Calculated properties

| Crystal | Symmetry | System | Method | Remark | Result | observed |
|---|---|---|---|---|---|---|
| ZnSiO₃ | Imm2, orthorhombic | +2.4% isotropic strain within the (100) plane | PBEsol | - | lattice constant a 2.722 Å; unit-cell parameter b 11.12 Å; c 6.009 Å; ρ 5.164 g/cm3; mean distance to the closest neighbouring atom 1.854 Å; shortest bond length from O to its first coordination sphere 1.791 Å | unstrained ZnSiO3 (amorphous): density 3.86 g/cm³ (glass) |
| In₃Li₅O₄ | C2/m, monoclinic | - | PBEsol | - | ρ 4.207 g/cm3; mean distance to the closest neighbouring atom 1.971 Å; lattice constant a 10.22 Å; unit-cell parameter b 6.302 Å; c 6.066 Å; β (conventional cell) 116.4 degrees | - |
| Sr₂ZnWO₆ | P2₁/c, monoclinic | -0.75% isotropic strain within the (001) plane | PET-OMat-S (machine-learned potential) | - | energy relative to the unstrained structure 0.729 meV per atom; average of the two in-plane principal stresses (tension taken as positive) -1.187 GPa | - |
| Ta5VN6 | P-6 | +1% uniaxial strain along [1-100], other dimensions held | r2SCAN | - | near-Fermi-level density of states (DOS, window half-width ≈ 0.4 eV) 0.156 states/eV per atom; energy relative to the unstrained structure 1.695 meV per atom; tension-positive uniaxial stress 5.315 GPa | - |
| ScBP₂ | C2/m, monoclinic | - | PET-MAD-S 1.6 (machine-learned potential) | - | cell volume per atom 14.8 A^3/atom | - |
| SiSn | Fmmm, orthorhombic | - | PBEsol | - | ρ 4.331 g/cm3; mean distance to the closest neighbouring atom 2.514 Å; lattice constant a 4.160 Å; unit-cell parameter b 9.899 Å; c 10.93 Å; avg. NN distance at the Sn site (4 neighbors) 2.682 Å | - |
| Sr2ZrTiO6 | Amm2 | - | rigid-ion Morse (force field) | doubtful | minimum optical phonon frequency ω_min at the Γ point (imaginary modes negative) 93.23 cm^-1 | - |
| Ga5AlP6 | Cm | - | PBE | - | reciprocal of the direction-averaged inverse hole effective mass 0.238 m_e | - |
| WMoS2Se2 | P3m1 | -2% biaxial strain in the (0001) plane | PBE+D3(BJ) | - | minimum optical phonon frequency ω_min at the Γ point (imaginary modes negative) 19.97 cm^-1 | - |
| HfZrTa2Se8 | P2/m | - | PBE+D3(BJ) | - | ρ 7.778 g/cm3; mean distance to the closest neighbouring atom 2.631 Å; lattice constant a 6.197 Å; unit-cell parameter b 3.581 Å; c 12.15 Å; β (conventional cell) 90.04 degrees | - |
| Ga₂AlP₃ | I4̄m2, tetragonal | +0.75% isotropic strain within the (001) plane | MACE-MPA-0 (machine-learned potential) | - | cell volume per atom 21.0 A^3/atom | - |
| Mo₂WSe₉ | P3̄m1, trigonal | - | PET-MAD-S 1.6 (machine-learned potential) | - | minimum optical phonon frequency ω_min at the Γ point (imaginary modes negative) -61.41 cm^-1 | - |